Simulation summary

PbFCl-type bismuth oxybromide / LDA / ΔHf: -1.3 eV atom⁻¹; vs expt.: formation enthalpy -297 kJ/mol, or -1.03 eV/atom